Simulation summary

Calculations on an S atom (bonded to 3 O and C) of intact adsorbed MeSO3H on hydroxyl-covered monoclinic ZrO2(-111) with a bridging OH density of 4.5 × 10¹⁴ cm⁻² (areal coverage of 0.75 per square nanometer) with r2SCAN ΔSCF on r2SCAN+rVV10 geometries (remark: not checked against measurements; at best metastable, as a reacted form is lower; a bond of the surface opens) yield a core-level S 2p3/2 binding-energy shift (relative to S bonded to 3 O and C in gaseous MeSO3H) of -1.30 eV, an initial-state part of the S 2p3/2 shift (relative to S bonded to 3 O and C in gaseous MeSO3H) of -0.01 eV and a final-state (screening) part of the S 2p3/2 shift (relative to S bonded to 3 O and C in gaseous MeSO3H) of -1.29 eV. With PBEsol ΔSCF on r2SCAN+rVV10 geometries, we obtain for an S atom (in a molecule with no bond to the surface; bonded to 2 C; accepting an H bond from O) of intact adsorbed Et2S on silanol-terminated SiO2 (α-cristobalite, (101) face) with 4.9 single ≡Si–OH sites per nm² (areal coverage of 0.61 per square nanometer) (remark: not checked against measurements) a core-level S 2p3/2 binding-energy shift (relative to S bonded to 2 C in gaseous Et2S) of 0.04 eV. With PBEsol ΔSCF on r2SCAN+rVV10 geometries, we obtain for an S atom (bonded to H and C, and to Ge of the surface) of intact adsorbed BuSH on bare Ge(100) p(2×2) surface with tilted dimers (areal coverage of 0.78 per square nanometer) (remark: not checked against measurements; less sure, as electrons probably drifted into a level that the hole pulls down) a core-level S 2p3/2 binding-energy shift (relative to S bonded to H and C in gaseous BuSH) of -0.22 eV.